Task: estimate the DFT-r2SCAN result for interstitial zinc (Zn_{i}) in elemental silicon (Si) (global-minimum configuration found for each charge state).
Answer: ε(+/2+) − Ev 0.00 eV, d(ET − EV)/dp, +2/+1 level -2 meV/GPa and pressure coefficient of EC − ε(+2/+1) -15 meV/GPa

Q: What does r2SCAN+rVV10 give for the reaction Si-O + H2O → Si-OH + H-O of one molecule with one Si-O bond in low-density amorphous SiO2 (site selected as typical, Si–O distance 1.63 Å, first shell of 4 O for the attacked Si and 2 Si for the leaving O, Si–O–Si = 136°) (remark: barely checked against measurements; the glass is a bond-switching model; probably about 0.2 eV too low, to judge by coupled cluster on molecules)?
A: The barrier height ΔE‡ relative to the infinitely separated molecule and glass is 1.29 eV and the barrier height from the molecule's lowest-energy configuration adjacent to the bond is 1.44 eV.

Task: estimate the PBE0-D3(BJ) result for the gas-phase reaction W(CO)5(NMe3) → W(CO)5 + NMe3.
Answer: W-N internuclear distance to the outgoing ligand in the undissociated reactant 2.379 Å, cumulative Wiberg-Mayer bond order of the leaving ligand to the remaining fragment 0.27, relaxed stretching force constant of the bond being broken 104 N/m, net Bader charge on the leaving group in the reactant 0.10 e and De (frozen fragment geometries) 165 kJ/mol

Task: estimate the scalar-relativistic LDA result for the H + Ba system (two neutral atoms in free space) (lowest-lying state found, classical elastic scattering, repulsive part of the interaction, vs. relative kinetic energy) (remark: not checked against measurements).
Answer: momentum transfer cross-section σmt at a collision energy of 100 eV 1.39 Å², momentum transfer cross-section σmt at a collision energy of 300 eV 0.625 Å², momentum transfer cross-section σmt at a collision energy of 1000 eV 0.224 Å² and momentum transfer cross-section σmt at a collision energy of 3000 eV 0.0728 Å²

Q: What does ωB97M-V/C-PCM//B3LYP-D4 give for Si–Si bond scission by aqueous HF2⁻ in SiH2(OH)-Si(SiH3)(GeH3)2 (SiGe cluster model) (with 3 extra explicit water molecules and 1 M etchant, via an associative route) (remark: this method missed its lab check)?
A: The ΔG(separated reactants → reactant complex) at 25 °C is 26.4 kJ/mol, the first transition-state Gibbs energy referenced to infinitely separated reactants (silicon–fluorine bond formation and 2 hydrogen transfers, 25 °C) is 55.9 kJ/mol, the free-energy difference at 25 °C (first intermediate, an adduct, minus separated reactants) is 26.5 kJ/mol, the free energy of the Si–Si cleavage transition state TS2 at 25 °C relative to the reactants at infinite separation is 35.0 kJ/mol, the Gibbs energy of the 2nd intermediate with respect to the infinitely separated reactants at 25 °C (bond ruptured, new group attached to the centre) is 14.6 kJ/mol and the ΔG(TS3, H transfer) vs. separated reactants at 25 °C is 30.9 kJ/mol.

Q: What does transition-state theory on rev-vdW-DF2//r2SCAN+rVV10 give for the reaction Hf(NO3)4 → Hf(NO3)3* + NO3* on amorphous WO3 with 4.1 OH per nm² (a model of tungsten's native oxide) (1.46 nm² cell, gas at 10 Pa) (remark: this method missed its lab check on sticking probabilities; one patch of a glass that a learned potential made; the saddle covers only part of the step; with estimated vibrations)?
A: The log10[k(250 °C)/s⁻¹] for the adsorbed precursor state reacting is 7.1.

Q: What does DFT-r2SCAN give for ZrO2 (P42/nmc) (tetragonal structure, in shear on (010) along [001], other stresses relaxed) (remark: on a coarse k-mesh that may miss the band edges)?
A: The bandgap at the r2SCAN peak stress is 4.62 eV.

Q: What does transition-state theory on r2SCAN+rVV10 give for the reaction O-H* + (O)2AlEt* → (O)3Al* + C2H6 (later ligand exchange; following O-H* + AlEt3 → O-AlEt2* + C2H6 and then O-H* + O-AlEt2* → (O)2AlEt* + C2H6; the grafted Al is bonded to one Al, two O and one OH of the surface) on hydroxylated (0001) surface of α-Al2O3 with a bridging OH density of 15.3 nm⁻² (cell cross-section 1.37 nm² parallel to the surface) (remark: this method missed its lab check on barriers)?
A: The log10 of the rate constant in s⁻¹ at 100 °C is -12.3, the log10 of the rate constant in s⁻¹ at 200 °C is -7.1, the log10 of the rate constant in s⁻¹ at 300 °C is -3.8 and the log10 of the rate constant in s⁻¹ at 400 °C is -1.4.

Q: What does r2SCAN+rVV10 give for the reaction Ta-N + H2O → Ta-OH + H-N of one molecule with one Ta-N bond in amorphous Ta3N5 (at one 2.09 Å bond picked as typical, with the attacked Ta bonded to 5 N, and the leaving N to 4 Ta at angles of 97°, 99° and 148° to the bond, at the transition state) (remark: a learned potential made the glass; other bonds change too; the attacked bond doesn't fully break)?
A: The imaginary normal-mode frequency with the remainder of the glass matrix immobilized is 628 1/cm, the Ta···N separation of the attacked centre and the leaving atom is 2.24 Å, the Ta(attacked)–O(molecule) distance is 2.10 Å, the internuclear distance r from the transferred H to the O of the attacking molecule is 1.33 Å and the distance between the leaving-group nitrogen and the transferring hydrogen is 1.19 Å.

Task: estimate the r2SCAN + T-matrix and Boltzmann transport result for Nb on C's site in 4H-SiC (P63mc) (4H polytype, quasi-cubic (k) C site, charge +1, Nb relaxed off the site, no free-carrier scattering, 1e20 defects/cm³, averaged over directions) (remark: this method missed its lab check on dopants that give free carriers; the defect's scattering is probably a little low).
Answer: lattice thermal conductivity at room temperature with defect scattering from force-constant changes only 203 W/m·K

Task: estimate the rev-vdW-DF2//r2SCAN+rVV10 result for an inhibitor layer of p-toluidine (bound by toluidine → C7H8N* + ½ H2) on bare W(110) surface (cell footprint 1.48 nm²) (remark: r2SCAN+rVV10 missed its lab check on layers' densities and losses).
Answer: full-layer coverage, until sites run out or further molecules gain over 2.0 eV less than the first 2.0 molecules per nm²

Task: estimate the DFT-HSE06 result for the F-for-O substitution in amorphous In-Zn oxide with 2 In to every 1 Zn (O site originally coordinated by three In atoms at 2.05, 2.11 and 2.13 Å) (remark: a learned potential made the glass; not checked against measurements; one site in one model).
Answer: reaction energy Er for occupying the vacant O site from ½F2 (charge state going from 0 to +1, electron chemical potential at the CBM, negative if downhill) -4.40 eV and reaction energy Er for occupying the vacant O site from ½F2 (charge state going from +2 to +1, electron chemical potential at the CBM, negative if downhill) -4.06 eV

Task: estimate the r2SCAN+rVV10 result for a vacuum-separated HfO2 (111) slab containing 5 cation planes and constructed from the nonpolar orthorhombic structure (space group Pbcn) (indexed to lattice parameters 4.9, 5.7 and 5.2 Å, clean slab with relaxed in-plane lattice vectors, areas of the bulk-truncated slab) (remark: not checked against measurements; the film left that phase as it relaxed, and what it became depends on the search).
Answer: cation layer 1–2 spacing (surface layer = 1, avg. of both sides) 2.830 Å and cation layer 2–3 spacing (surface layer = 1, avg. of both sides) 2.849 Å

Q: What does HSE06//r2SCAN+rVV10 give for initially pristine wurtzite ZnO(10-10) with HBr adsorbed at 1.5 nm⁻² (simulation cell with a 1.34 nm² cross-section parallel to the surface)?
A: The change in the vacuum level from the unmodified surface, with potentials aligned deep in the slab is 0.24 eV.

Q: What does DFT-r2SCAN give for a substitutional cobalt impurity at the gallium site (Co_{Ga}) in Al7GaN8 (Cm) (ordered phase of the alloy)?
A: The distance between Co and its nearest neighbor N in the +2 charge state is 1.81 Å, the magnitude of the Co displacement from its lattice site for defect charge +2 is 0.01 Å, the distance between Co and its nearest neighbor N in the 0 charge state is 1.94 Å, the magnitude of the Co displacement from its lattice site for defect charge 0 is 0.01 Å, the distance between Co and its nearest neighbor N in the -1 charge state is 2.01 Å and the magnitude of the Co displacement from its lattice site for defect charge -1 is 0.02 Å.

Q: What does a collision-limit estimate on ωB97M-V//PBE0-D3(BJ) give for the gas-phase reaction InCl2(NHMe) → InCl2 + NHMe (remark: not checked against measurements)?
A: The log10 k∞ (s⁻¹), upper bound, 200 °C is -9.5, the log10 k∞ (s⁻¹), upper bound, 300 °C is -4.5 and the log10 k∞ (s⁻¹), upper bound, 400 °C is -1.0.

Q: What does r2SCAN+rVV10 give for 1,3-dimethylimidazol-2-ylidene adsorbed on bare Mo(110) (not dissociated, surface concentration 0.89E14 cm-2)?
A: The adsorbate net charge from Bader analysis is -1.11 e and the adsorption-induced work function change is -1.23 eV.

Q: What does transition-state theory on optB88-vdW//r2SCAN+rVV10 give for the reaction RuCpEt(CO)2 → Ru(C5H5)Et(CO)* + CO (RuCpEt(CO)2 = dicarbonyl(cyclopentadienyl)(ethyl)ruthenium) at a full inhibitor layer of acetic acid (bound by AcOH + NH2* → C2H3O2* + NH3; 4.3 per nm²), less one molecule per cell, on NH2/NH-terminated amorphous Si3N4 (4.3 NH2/nm², 4.3 NH/nm²) (cell footprint 1.16 nm², gas pressure set to 10 Pa) (remark: not checked against measurements; an unconfirmed saddle; its edge-sharing tetrahedra may be unusually reactive; one patch of a glass that a learned potential made; the slab has a lower form; with estimated vibrations)?
A: The log10[k(250 °C)/s⁻¹] for the adsorbed precursor state reacting is -8.3.

Q: What does DFT (LDA) give for cadmium-doped wurtzite ZnS (25% of cation sites) (fully relaxed, single Zn36Cd12S48 SQS, single domain) (remark: not checked against measurements)?
A: The piezoelectric strain constant d33 is 3.4 pm/V, the piezoelectric strain constant d31 is -2.0 pm/V, the piezoelectric strain constant d15 is -5.3 pm/V and the d33,f with in-plane substrate clamping, along c is 1.92 pm/V.

Q: What does RPBE give for V_Mo-V_Si divacancy in pentamolybdenum trisilicide (Mo5Si3) (I4/mcm) (remark: the same calculation in r2SCAN missed its lab check on diffusion in compounds)?
A: The effective defect formation energy in the stoichiometric compound at 300 °C is 2.32 eV.

Q: What does HSE06 ΔSCF on r2SCAN geometries give for an O atom (neighbours Zn at 1.98 Å (which has 4 O), In at 2.08 Å (5 O), In at 2.13 Å (4 O), Ga at 2.32 Å (4 O); 2.23 Å from the defect) at an O vacancy (charge 0; the missing O was bonded to 1 In, 2 Ga and 1 Zn; nearest metals Ga at 1.5 Å, Ga at 1.7 Å, Zn at 2.2 Å, In at 2.4 Å and Ga at 3.5 Å) in glassy InGaZnO4 (remark: not checked against measurements; a learned potential made the glass)?
A: The O 1s XPS binding energy shift vs. the mean over O atoms in the defect-free film is 0.11 eV.

Task: estimate the transition-state theory with Eckart tunneling on PBE0-D3(BJ)//ωB97X-D3(BJ) result for the gas-phase protolysis AlCl3 + HCOOH → Al(HCOO)Cl2 + HCl (remark: the same calculation in ωB97M-V missed its lab check on rates; overstated, as the saddle lies below the reactants).
Answer: log₁₀ of the second-order rate constant (cm³ molecule⁻¹ s⁻¹) in the infinite-pressure limit at 100 °C -10.8, log₁₀ of the second-order rate constant (cm³ molecule⁻¹ s⁻¹) in the infinite-pressure limit at 200 °C -11.4, log₁₀ of the second-order rate constant (cm³ molecule⁻¹ s⁻¹) in the infinite-pressure limit at 300 °C -11.8 and log₁₀ of the second-order rate constant (cm³ molecule⁻¹ s⁻¹) in the infinite-pressure limit at 400 °C -12.0

Q: What does ωB97M-V//ωB97X-D3(BJ) give for Al(SiH3)Cl2 → Al(SiH3)Cl + Cl (gas phase) (remark: not checked against measurements)?
A: The BDE at 0 K is 5.04 eV.

Task: estimate the a collision-limit estimate on PBE0-D3(BJ) result for the gas-phase reaction SeMePh → SeMe + Ph (remark: not checked against measurements).
Answer: log10 k∞ (s⁻¹), upper bound, 200 °C -15.1, log10 k∞ (s⁻¹), upper bound, 300 °C -9.2 and log10 k∞ (s⁻¹), upper bound, 400 °C -5.1

Task: estimate the r2SCAN+rVV10//rev-vdW-DF2 result for an adlayer of TiCp on Al-terminated Al3Ti(110) (1.87 nm² of surface per periodic cell) (remark: not checked against measurements; at best metastable in rev-vdW-DF2; a forced packing, past saturation).
Answer: adsorbate formation energy averaged over the layer, 4.8 nm⁻², with chemical potentials set by Ti(s), CH4(g) and H2(g) 5.57 eV

Task: estimate the r2SCAN on r2SCAN+rVV10 geometries result for one He atom in amorphous Al2SiO5 (at one cell's lowest site, centred 2.55 Å from the nearest atom of the undisturbed glass, closest contact He to O 2.58 Å) (remark: not checked against measurements; a learned potential made the glass).
Answer: energy of solution from the gas phase (negative if energetically favourable) 0.11 eV

Task: estimate the HSE06 on r2SCAN geometries result for an O atom (bonded to 1 In, 1 Ga and 2 Zn; 3.24 Å from the defect) at interstitial H (charge -1; as a hydroxyl; nearest metals Zn at 2.5 Å, Zn at 2.6 Å, In at 2.6 Å, In at 2.8 Å and Ga at 2.8 Å) in amorphous In-Ga-Zn-O (In:Ga:Zn = 2:1:1) (remark: such values missed their lab check; a learned potential made the glass; metals trap two of the electrons, and in HSE06 such forms are almost never as stable as charge +1; includes a lasting rearrangement of the glass).
Answer: C_Q(¹⁷O) -2.42 MHz

Q: What does DFT-r2SCAN give for a free-standing 2.96 nm thick (100) film of TiN (Fm-3m) (14 atomic layers) (remark: this method missed its lab check on elements' work functions)?
A: The workfunction ϕ is 2.79 eV.

Task: estimate the ωB97M-V/SMD//B3LYP-D4 result for the GeH2(OH)-TeGeH3 + Br2 reaction in water (Ge–Te bond oxidation, cluster model of GeTe) (with 3 extra water molecules treated explicitly, 1 mol L⁻¹ etchant, oxidation via a multistep mechanism) (remark: this method missed its lab check).
Answer: reactant complex (RC) electronic energy relative to infinitely separated reactants -22.4 kJ/mol, electronic energy of the Te–Br bond-forming first transition state with respect to the separated reactants -41.4 kJ/mol, electronic energy of the intermediate relative to the separated reactants (with the bond whole) -121.4 kJ/mol and product complex (PC) electronic energy relative to infinitely separated reactants -215.9 kJ/mol

Task: estimate the LDA on r2SCAN+rVV10 geometries result for an MFM capacitor at V = 0 (film: Pca21 Hf0.5Zr0.5O2 (001), both electrodes: Mo (110)) (8 cation planes thick, ordered alloy, bcc Mo strained to fit the film, abrupt single-domain model, polarization counted from cubic fluorite, with Ta in place of all the outermost cations and 1/2 O added for each outermost cation at its top interface, polarized toward the top interface) (remark: not checked against measurements).
Answer: out-of-plane electric field in the film (negative when opposite to the polarization) -1.9 MV/cm

Q: What does DFT-PBEsol give for anatase TiO2 co-doped with 2 Sc and 1 W on Ti sites per 8 formula units (minimum-energy configuration among those examined, symmetry P1, at zero applied stress, ideal anatase axes ordered a ≤ b) (remark: the same calculation in PBEsol on the r2SCAN+rVV10 structure missed its lab check)?
A: The electronic dielectric constant along a is 6.06, the ε∞ (E ∥ b) is 5.92 and the high-frequency dielectric constant along c is 5.54.

Q: What does PBEsol ΔSCF on r2SCAN geometries give for the arsenic-arsenic pair (As_{N}–As_{N}) in gallium mononitride (GaN) (charge 0, atom: As with 4 Ga at 2.24 to 2.27 Å, part of the defect) (remark: such values missed their lab check)?
A: The As 3d binding energy minus that of arsenic substituting for gallium in charge state +2 is -4.72 eV.